Simulation summary

crystal & case & theory & remark & result \\
\hline
thermal ALD of CoSi2 on Si-terminated CoSi2(111) from CoCp(CO)2, then Si3H8 & doses: 10 Pa for 2 s then 100 Pa for 10 s, with 5 s purges & a mean-field microkinetic model on optB88-vdW//rev-vdW-DF2 (worse than guessing on published processes) & this model missed its lab check; growth from the precursor alone may be false; the model has no sink for the precursor's carbon, so any that stays limits growth; no growth of CoSi2, with solid SiC favoured; that may be false, as this functional puts deposition too far uphill & net Co growth per cycle (100 °C) 0.00 atoms/nm²; net Si growth per cycle (100 °C) 0.00 atoms/nm² \\
thermal CoSi ALD with the precursor [Co(acac)3] pulsed before the co-reactant SiH3Cl on the mixed Co–Si termination of CoSi(100) & doses: 10 Pa for 2 s then 100 Pa for 10 s, with 5 s purges, acac: acetylacetonate & a mean-field microkinetic model on r2SCAN+rVV10//rev-vdW-DF2 (worse than guessing on published processes) & this model missed its lab check; the model has no sink for the precursor's carbon, so any that stays limits growth; the slab's lower magnetic state isn't used; no growth of CoSi, with solid SiO2 favoured; that may be false, as this functional puts deposition too far uphill; not yet steady & net Co growth per cycle (200 °C) 0.00 atoms/nm²; net Si growth per cycle (200 °C) 0.00 atoms/nm² \\